Relaxed structures from a DFT study of these cases:
- the reaction Rh(acac)2* + Hacac(g) → Rh(acac)3* + 0.5 H2(g) at the added Rh atom (originally bonded to 3 Rh) on Rh(111) with an adatom
- the reaction Rh(acac)3* → Rh(acac)3(g) at the added Rh atom (originally bonded to 3 Rh) on Rh(111) with an adatom
- the reaction Rh* + 3 Hacac(g) → Rh(acac)3(g) + 1.5 H2(g) at the added Rh atom (originally bonded to 3 Rh) on Rh(111) with an adatom
- the etch reaction Rh(s) + 3 Hacac(g) → Rh(acac)3(g) + 1.5 H2(g) of bulk Rh (Fm-3m)
- the added Rh atom (originally bonded to 3 Rh) carrying 2 acac on Rh(111) with an adatom
- the added Rh atom (originally bonded to 3 Rh) carrying 3 acac on Rh(111) with an adatom

They can include metastable forms and reference structures, such as a clean host or a free molecule. Learned potentials proposed many of the starting structures, and made any amorphous part.

A slab (C15H21O6Rh76, net moment 2.6 μB), relaxed in r2SCAN+rVV10 with the first 25 atoms held:
118
Lattice="13.3927 0 0 6.6964 11.5985 0 0 0 25" pbc="T T F"
Rh 1.339 0.773 6
Rh 4.018 0.773 6
Rh 6.696 0.773 6
Rh 9.375 0.773 6
Rh 12.053 0.773 6
Rh 2.678 3.093 6
Rh 5.357 3.093 6
Rh 8.036 3.093 6
Rh 10.714 3.093 6
Rh 13.393 3.093 6
Rh 4.018 5.413 6
Rh 6.696 5.413 6
Rh 9.375 5.413 6
Rh 12.053 5.413 6
Rh 14.732 5.413 6
Rh 5.357 7.732 6
Rh 8.036 7.732 6
Rh 10.714 7.732 6
Rh 13.393 7.732 6
Rh 16.071 7.732 6
Rh 6.696 10.052 6
Rh 9.375 10.052 6
Rh 12.053 10.052 6
Rh 14.732 10.052 6
Rh 17.411 10.052 6
Rh 2.668 1.546 8.114
Rh 5.344 1.539 8.107
Rh 8.042 1.557 8.119
Rh 13.383 1.552 8.123
Rh 6.676 3.884 8.135
Rh 9.366 3.889 8.123
Rh 10.72 6.203 8.134
Rh 13.388 6.19 8.138
Rh 16.078 6.186 8.13
Rh 9.379 8.474 8.146
Rh 12.053 8.483 8.143
Rh 14.741 8.502 8.121
Rh 17.417 8.493 8.134
Rh 8.033 10.808 8.124
Rh 10.706 10.807 8.124
Rh 13.39 10.822 8.118
Rh 16.091 10.83 8.142
Rh 10.708 1.538 8.154
Rh 4.033 3.884 8.154
Rh 12.054 3.89 8.157
Rh 14.711 3.887 8.166
Rh 5.372 6.169 8.161
Rh 8.047 6.195 8.181
Rh 6.7 8.483 8.153
Rh 18.728 10.834 8.158
Rh 3.985 2.29 10.242
Rh 6.678 2.258 10.217
Rh 9.355 2.343 10.248
Rh 10.696 4.624 10.241
Rh 13.399 9.308 10.244
Rh 12.04 11.588 10.246
Rh 14.711 11.594 10.239
Rh 1.34 2.3 10.254
Rh 12.072 2.316 10.257
Rh 7.996 4.632 10.279
Rh 13.387 4.649 10.338
Rh 16.063 4.63 10.261
Rh 6.723 6.993 10.328
Rh 14.778 6.978 10.251
Rh 17.404 6.971 10.277
Rh 5.365 9.288 10.254
Rh 8.059 9.284 10.267
Rh 10.713 9.292 10.261
Rh 16.079 9.282 10.252
Rh 6.716 11.592 10.254
Rh 9.368 11.595 10.257
Rh 10.695 0.017 10.422
Rh 12.093 7.012 10.374
Rh 5.336 4.587 10.466
Rh 9.425 6.917 10.46
O 10.355 4.825 12.265
O 13.091 5.075 12.336
O 7.56 4.279 12.398
C 10.157 6.179 12.409
C 11.447 6.897 12.413
O 6.434 7.08 12.409
H 6.393 1.821 12.501
C 6.256 3.992 12.46
C 12.772 6.332 12.488
C 5.235 5.014 12.58
H 14.805 7.053 12.62
C 10.547 0.101 12.675
Rh 9.31 3.13 12.696
C 5.425 6.426 12.798
H 11.372 7.902 12.821
C 11.464 1.175 12.934
H 17.651 10.709 12.863
H 19.931 11.54 12.86
C 9.162 0.244 13.048
O 11.135 2.399 12.997
H 4.823 2.478 13.015
C 5.9 2.647 13.031
H 4.298 4.636 12.978
H 15.505 9.722 12.993
H 13.533 1.691 13.109
C 13.839 7.179 13.137
O 8.549 1.342 13.193
H 13.582 8.238 13.154
C 12.871 0.856 13.34
H 17.696 8.164 13.322
H 14.052 10.715 13.27
H 8.268 6.101 13.441
C 9.233 6.584 13.531
H 9.085 7.665 13.53
C 15.116 10.615 13.486
H 16.878 6.63 13.739
C 4.444 7.144 13.683
H 6.271 2.602 14.062
H 13.978 6.819 14.164
H 12.878 0.696 14.425
H 9.7 6.293 14.482
H 15.244 10.506 14.57
H 4.87 7.196 14.691

A slab (C15H21O6Rh76, net moment 3.2 μB), relaxed in r2SCAN+rVV10 with the first 25 atoms held:
118
Lattice="13.3927 0 0 6.6964 11.5985 0 0 0 25" pbc="T T F"
Rh 1.339 0.773 6
Rh 4.018 0.773 6
Rh 6.696 0.773 6
Rh 9.375 0.773 6
Rh 12.053 0.773 6
Rh 2.678 3.093 6
Rh 5.357 3.093 6
Rh 8.036 3.093 6
Rh 10.714 3.093 6
Rh 13.393 3.093 6
Rh 4.018 5.413 6
Rh 6.696 5.413 6
Rh 9.375 5.413 6
Rh 12.053 5.413 6
Rh 14.732 5.413 6
Rh 5.357 7.732 6
Rh 8.036 7.732 6
Rh 10.714 7.732 6
Rh 13.393 7.732 6
Rh 16.071 7.732 6
Rh 6.696 10.052 6
Rh 9.375 10.052 6
Rh 12.053 10.052 6
Rh 14.732 10.052 6
Rh 17.411 10.052 6
Rh 2.682 1.548 8.114
Rh 13.389 1.544 8.117
Rh 5.378 1.56 8.134
Rh 4.031 3.881 8.129
Rh 6.689 3.868 8.139
Rh 9.375 3.867 8.128
Rh 12.062 3.875 8.139
Rh 14.713 3.88 8.145
Rh 5.369 6.182 8.134
Rh 10.731 6.192 8.134
Rh 13.376 6.197 8.147
Rh 16.068 6.194 8.121
Rh 9.379 8.498 8.12
Rh 14.731 8.518 8.124
Rh 17.41 8.51 8.118
Rh 8.039 10.812 8.121
Rh 10.724 10.823 8.122
Rh 13.402 10.835 8.127
Rh 18.742 10.829 8.141
Rh 10.712 1.528 8.155
Rh 8.029 1.57 8.152
Rh 8.033 6.164 8.192
Rh 6.708 8.472 8.171
Rh 12.058 8.48 8.163
Rh 16.084 10.85 8.152
Rh 1.353 2.308 10.247
Rh 3.993 2.31 10.238
Rh 10.72 4.631 10.242
Rh 16.054 4.632 10.233
Rh 14.761 6.99 10.238
Rh 17.389 7.003 10.244
Rh 5.374 9.274 10.246
Rh 6.733 11.588 10.244
Rh 2.692 -0.001 10.251
Rh 5.358 0.017 10.257
Rh 8.013 0.009 10.259
Rh 9.404 2.314 10.26
Rh 12.09 2.315 10.259
Rh 8.059 4.604 10.322
Rh 13.404 4.642 10.316
Rh 5.294 4.655 10.342
Rh 6.711 6.942 10.346
Rh 9.384 6.987 10.266
Rh 8.06 9.286 10.264
Rh 10.715 9.306 10.266
Rh 13.395 9.316 10.257
Rh 16.069 9.295 10.252
Rh 6.66 2.351 10.402
Rh 17.44 11.585 10.417
Rh 12.058 6.985 10.469
O 13.277 5.082 12.341
C 6.67 3.187 12.407
C 5.552 4.156 12.402
O 10.556 4.641 12.369
O 6.591 6.372 12.354
O 7.901 3.783 12.463
C 5.554 5.587 12.481
C 12.912 6.321 12.477
C 11.517 6.762 12.564
H 14.9 7.149 12.622
H 17.5 7.193 12.557
C 17.768 11.49 12.638
Rh 9.676 2.833 12.743
H 4.62 3.716 12.749
H 18.232 10.513 12.76
H 7.077 11.449 12.785
C 11.947 0.999 12.916
C 10.471 5.828 12.853
H 16.123 9.414 12.909
O 11.564 2.203 13.004
H 11.374 7.741 13.008
C 16.392 11.547 13.021
H 6.943 1.132 13.093
H 13.99 1.598 13.116
H 3.446 5.604 13.058
C 4.329 6.243 13.075
C 13.927 7.23 13.128
H 13.609 8.272 13.126
O 9.031 1.013 13.204
H 14.637 10.347 13.228
C 13.366 0.725 13.304
H 5.329 1.801 13.336
C 6.395 2.03 13.35
H 8.415 6.041 13.353
C 15.705 10.279 13.431
C 9.396 6.141 13.828
H 4.564 6.511 14.112
H 14.073 6.891 14.161
H 9.509 7.143 14.237
H 13.379 0.507 14.38
H 6.686 2.326 14.368
H 15.851 10.141 14.509
H 9.433 5.403 14.636

A slab (C15H21O6Rh76, net moment 3.8 μB), relaxed in r2SCAN+rVV10 with the first 25 atoms held:
118
Lattice="13.3927 0 0 6.6964 11.5985 0 0 0 25" pbc="T T F"
Rh 1.339 0.773 6
Rh 4.018 0.773 6
Rh 6.696 0.773 6
Rh 9.375 0.773 6
Rh 12.053 0.773 6
Rh 2.678 3.093 6
Rh 5.357 3.093 6
Rh 8.036 3.093 6
Rh 10.714 3.093 6
Rh 13.393 3.093 6
Rh 4.018 5.413 6
Rh 6.696 5.413 6
Rh 9.375 5.413 6
Rh 12.053 5.413 6
Rh 14.732 5.413 6
Rh 5.357 7.732 6
Rh 8.036 7.732 6
Rh 10.714 7.732 6
Rh 13.393 7.732 6
Rh 16.071 7.732 6
Rh 6.696 10.052 6
Rh 9.375 10.052 6
Rh 12.053 10.052 6
Rh 14.732 10.052 6
Rh 17.411 10.052 6
Rh 13.386 1.544 8.113
Rh 2.684 1.552 8.118
Rh 5.374 1.56 8.133
Rh 4.028 3.878 8.132
Rh 6.686 3.866 8.14
Rh 9.372 3.866 8.13
Rh 12.059 3.876 8.138
Rh 14.712 3.882 8.147
Rh 5.368 6.179 8.133
Rh 10.725 6.191 8.133
Rh 13.374 6.198 8.148
Rh 16.069 6.192 8.121
Rh 9.377 8.493 8.12
Rh 14.73 8.519 8.124
Rh 17.411 8.509 8.117
Rh 8.035 10.808 8.12
Rh 10.728 10.822 8.123
Rh 13.401 10.838 8.131
Rh 18.741 10.829 8.142
Rh 10.711 1.529 8.155
Rh 8.025 1.57 8.151
Rh 8.033 6.165 8.196
Rh 6.709 8.471 8.172
Rh 12.058 8.482 8.163
Rh 16.081 10.852 8.152
Rh 2.688 -0.001 10.248
Rh 1.353 2.307 10.245
Rh 3.985 2.307 10.243
Rh 10.717 4.628 10.243
Rh 16.049 4.636 10.236
Rh 14.758 6.99 10.237
Rh 17.389 7.003 10.244
Rh 5.372 9.274 10.246
Rh 6.733 11.587 10.243
Rh 5.356 0.012 10.262
Rh 8.015 0.01 10.263
Rh 9.402 2.315 10.261
Rh 12.091 2.315 10.256
Rh 8.056 4.601 10.325
Rh 13.402 4.641 10.317
Rh 5.292 4.655 10.346
Rh 6.71 6.945 10.35
Rh 9.383 6.985 10.272
Rh 8.057 9.287 10.266
Rh 10.715 9.31 10.265
Rh 13.395 9.31 10.259
Rh 16.068 9.295 10.25
Rh 6.654 2.344 10.41
Rh 17.441 11.586 10.419
Rh 12.055 6.986 10.465
O 13.272 5.083 12.343
C 6.663 3.19 12.411
C 5.544 4.158 12.406
O 10.552 4.642 12.37
O 6.587 6.372 12.355
O 7.894 3.786 12.462
C 5.548 5.589 12.482
C 12.908 6.321 12.48
C 11.513 6.764 12.561
H 14.895 7.147 12.627
H 17.494 7.195 12.552
C 17.764 11.493 12.64
Rh 9.67 2.835 12.746
H 4.614 3.718 12.755
C 10.465 5.831 12.849
H 18.229 10.517 12.762
H 7.073 11.458 12.785
C 11.94 1.003 12.923
H 16.12 9.416 12.905
O 11.555 2.206 13.013
H 11.37 7.743 13.004
C 16.387 11.549 13.022
H 6.938 1.135 13.097
H 13.982 1.606 13.125
H 3.44 5.609 13.062
C 4.323 6.248 13.074
C 13.921 7.232 13.13
H 13.604 8.274 13.121
O 9.026 1.014 13.207
H 14.633 10.347 13.223
C 13.36 0.731 13.309
H 5.325 1.805 13.345
C 6.391 2.033 13.355
H 8.409 6.03 13.356
C 15.701 10.28 13.428
C 9.391 6.146 13.825
H 4.561 6.521 14.11
H 14.063 6.898 14.165
H 9.497 7.153 14.223
H 13.374 0.507 14.384
H 6.687 2.33 14.371
H 15.845 10.14 14.506
H 9.442 5.417 14.642

A slab (C15H21O6Rh76, net moment 2.6 μB), relaxed in r2SCAN+rVV10 with the first 25 atoms held:
118
Lattice="13.3927 0 0 6.6964 11.5985 0 0 0 25" pbc="T T F"
Rh 1.339 0.773 6
Rh 4.018 0.773 6
Rh 6.696 0.773 6
Rh 9.375 0.773 6
Rh 12.053 0.773 6
Rh 2.678 3.093 6
Rh 5.357 3.093 6
Rh 8.036 3.093 6
Rh 10.714 3.093 6
Rh 13.393 3.093 6
Rh 4.018 5.413 6
Rh 6.696 5.413 6
Rh 9.375 5.413 6
Rh 12.053 5.413 6
Rh 14.732 5.413 6
Rh 5.357 7.732 6
Rh 8.036 7.732 6
Rh 10.714 7.732 6
Rh 13.393 7.732 6
Rh 16.071 7.732 6
Rh 6.696 10.052 6
Rh 9.375 10.052 6
Rh 12.053 10.052 6
Rh 14.732 10.052 6
Rh 17.411 10.052 6
Rh 2.669 1.546 8.113
Rh 5.344 1.539 8.107
Rh 8.042 1.557 8.119
Rh 13.382 1.552 8.122
Rh 6.676 3.884 8.135
Rh 9.366 3.888 8.123
Rh 10.72 6.203 8.134
Rh 13.389 6.191 8.137
Rh 16.079 6.186 8.131
Rh 9.379 8.474 8.146
Rh 12.053 8.484 8.143
Rh 14.742 8.503 8.122
Rh 17.417 8.493 8.134
Rh 8.033 10.807 8.124
Rh 10.707 10.807 8.124
Rh 13.391 10.822 8.118
Rh 16.092 10.83 8.143
Rh 10.708 1.537 8.154
Rh 4.033 3.884 8.154
Rh 12.055 3.89 8.157
Rh 14.711 3.887 8.166
Rh 5.372 6.169 8.161
Rh 8.047 6.194 8.182
Rh 6.701 8.482 8.153
Rh 18.729 10.833 8.158
Rh 3.985 2.29 10.242
Rh 6.677 2.257 10.217
Rh 9.355 2.343 10.248
Rh 10.696 4.625 10.24
Rh 13.399 9.308 10.244
Rh 12.041 11.587 10.246
Rh 14.712 11.594 10.239
Rh 1.339 2.3 10.253
Rh 12.071 2.316 10.257
Rh 7.996 4.632 10.28
Rh 13.387 4.649 10.338
Rh 16.063 4.629 10.261
Rh 6.723 6.993 10.329
Rh 14.779 6.979 10.251
Rh 17.404 6.971 10.277
Rh 5.365 9.287 10.254
Rh 8.059 9.285 10.266
Rh 10.714 9.292 10.262
Rh 16.079 9.282 10.252
Rh 6.716 11.592 10.254
Rh 9.368 11.595 10.256
Rh 10.695 0.016 10.424
Rh 12.094 7.011 10.372
Rh 5.338 4.587 10.469
Rh 9.424 6.918 10.46
O 10.356 4.826 12.265
O 13.092 5.074 12.337
O 7.562 4.281 12.396
C 10.159 6.18 12.409
C 11.449 6.898 12.411
O 6.438 7.083 12.41
H 6.396 1.824 12.502
C 6.257 3.995 12.458
C 12.773 6.331 12.488
C 5.236 5.018 12.581
H 14.807 7.05 12.622
C 10.552 0.103 12.677
Rh 9.313 3.131 12.696
C 5.432 6.429 12.805
H 11.375 7.903 12.818
C 11.468 1.178 12.934
H 17.657 10.711 12.865
H 19.936 11.544 12.861
C 9.166 0.245 13.047
O 11.138 2.401 12.998
H 4.824 2.48 13.013
C 5.901 2.65 13.03
H 4.301 4.641 12.981
H 15.519 9.72 13.001
H 13.537 1.696 13.102
C 13.842 7.178 13.138
O 8.553 1.342 13.194
H 13.585 8.237 13.153
C 12.876 0.861 13.338
H 14.058 10.71 13.255
H 8.272 6.101 13.446
H 17.728 8.173 13.358
C 9.237 6.584 13.533
H 9.089 7.665 13.533
C 15.12 10.615 13.483
H 16.885 6.642 13.741
C 4.458 7.144 13.7
H 6.271 2.608 14.062
H 13.979 6.819 14.165
H 12.886 0.704 14.423
H 9.706 6.292 14.483
H 15.236 10.513 14.569
H 4.879 7.17 14.712

A slab (C15H21O6Rh76, net moment 4.4 μB), relaxed in r2SCAN+rVV10 with the first 25 atoms held:
118
Lattice="13.3927 0 0 6.6964 11.5985 0 0 0 25" pbc="T T F"
Rh 1.339 0.773 6
Rh 4.018 0.773 6
Rh 6.696 0.773 6
Rh 9.375 0.773 6
Rh 12.053 0.773 6
Rh 2.678 3.093 6
Rh 5.357 3.093 6
Rh 8.036 3.093 6
Rh 10.714 3.093 6
Rh 13.393 3.093 6
Rh 4.018 5.413 6
Rh 6.696 5.413 6
Rh 9.375 5.413 6
Rh 12.053 5.413 6
Rh 14.732 5.413 6
Rh 5.357 7.732 6
Rh 8.036 7.732 6
Rh 10.714 7.732 6
Rh 13.393 7.732 6
Rh 16.071 7.732 6
Rh 6.696 10.052 6
Rh 9.375 10.052 6
Rh 12.053 10.052 6
Rh 14.732 10.052 6
Rh 17.411 10.052 6
Rh 5.358 1.546 8.116
Rh 2.675 1.555 8.112
Rh 8.045 1.555 8.122
Rh 13.383 1.552 8.119
Rh 4.03 3.88 8.149
Rh 6.681 3.875 8.137
Rh 9.375 3.875 8.128
Rh 12.057 3.881 8.142
Rh 10.73 6.192 8.132
Rh 16.075 6.189 8.131
Rh 9.376 8.499 8.117
Rh 14.734 8.508 8.129
Rh 17.409 8.5 8.124
Rh 8.028 10.817 8.118
Rh 10.718 10.815 8.118
Rh 13.401 10.824 8.128
Rh 16.086 10.835 8.146
Rh 10.712 1.534 8.159
Rh 14.716 3.885 8.158
Rh 5.366 6.17 8.162
Rh 8.035 6.18 8.165
Rh 13.38 6.196 8.151
Rh 6.699 8.487 8.154
Rh 12.058 8.475 8.167
Rh 18.732 10.837 8.152
Rh 0.022 0 10.249
Rh 2.683 0.002 10.246
Rh 3.996 2.298 10.245
Rh 6.681 2.275 10.236
Rh 5.363 9.286 10.247
Rh 1.353 2.303 10.251
Rh 9.375 2.337 10.266
Rh 12.077 2.32 10.256
Rh 2.674 4.631 10.257
Rh 8.03 4.633 10.29
Rh 10.71 4.634 10.254
Rh 13.4 4.637 10.323
Rh 6.719 6.987 10.326
Rh 9.38 6.987 10.253
Rh 14.768 6.983 10.252
Rh 17.397 6.977 10.268
Rh 8.051 9.299 10.257
Rh 10.709 9.302 10.263
Rh 13.395 9.299 10.261
Rh 16.075 9.28 10.255
Rh 12.042 11.589 10.251
Rh 14.712 11.594 10.253
Rh 10.713 0.004 10.429
Rh 5.341 4.614 10.417
Rh 12.055 6.981 10.483
O 13.22 5.055 12.348
O 10.456 4.702 12.383
O 7.716 4.118 12.509
C 12.892 6.307 12.466
O 6.686 6.872 12.465
H 6.536 1.672 12.634
C 6.451 3.837 12.643
C 5.422 4.837 12.603
C 11.505 6.784 12.57
H 14.896 7.097 12.6
C 5.609 6.261 12.735
C 17.367 11.555 12.685
Rh 9.45 2.965 12.775
H 17.772 10.557 12.831
H 6.666 11.377 12.806
C 11.599 1.017 12.942
C 10.458 5.87 12.907
C 9.289 0.092 13.05
O 11.278 2.242 13.036
H 4.464 4.482 12.968
H 11.397 7.763 13.025
H 17.833 8.037 12.987
H 15.631 9.574 12.957
H 13.673 1.518 13.096
C 13.928 7.192 13.117
H 13.63 8.239 13.122
O 8.673 1.188 13.217
H 4.982 2.357 13.166
C 6.063 2.493 13.18
H 14.177 10.565 13.235
C 13.01 0.682 13.316
H 16.951 6.535 13.399
C 4.522 7.041 13.428
H 8.493 6.414 13.479
C 15.238 10.46 13.461
C 9.456 6.199 13.954
H 14.076 6.842 14.146
H 6.435 2.426 14.211
H 13.034 0.488 14.395
H 9.766 7.058 14.546
H 4.825 7.157 14.476
H 15.356 10.332 14.544
H 9.307 5.326 14.596

A molecule (C15H21O6Rh), relaxed in r2SCAN+rVV10:
43
C15H21O6Rh
Rh 0.001 -0.001 -0.001
O 0.652 1.146 -1.5
C 1.775 0.942 -2.059
C 2.093 1.912 -3.161
C 2.698 -0.062 -1.742
C 2.575 -1.042 -0.75
C 3.68 -2.043 -0.564
O 1.597 -1.2 0.046
H 3.033 1.681 -3.656
H 2.141 2.92 -2.746
H 1.283 1.905 -3.892
H 3.606 -0.082 -2.328
H 4.024 -2.012 0.471
H 4.519 -1.861 -1.232
H 3.287 -3.046 -0.741
O -1.587 1.204 0.118
C -2.64 0.99 -0.56
C -3.723 2.01 -0.344
C -2.86 -0.062 -1.457
C -1.969 -1.088 -1.792
C -2.393 -2.135 -2.784
O -0.794 -1.254 -1.337
H -3.369 2.983 -0.691
H -4.641 1.755 -0.868
H -3.923 2.104 0.724
H -3.824 -0.083 -1.946
H -1.677 -2.161 -3.607
H -2.364 -3.114 -2.303
H -3.391 -1.953 -3.176
O 0.935 1.248 1.246
C 0.865 1.109 2.507
C 1.629 2.148 3.279
C 0.162 0.119 3.203
C -0.604 -0.918 2.657
C -1.288 -1.891 3.576
O -0.799 -1.15 1.422
H 1.599 1.971 4.351
H 1.209 3.132 3.063
H 2.665 2.16 2.938
H 0.216 0.159 4.282
H -1.121 -1.656 4.624
H -0.922 -2.897 3.366
H -2.359 -1.889 3.368
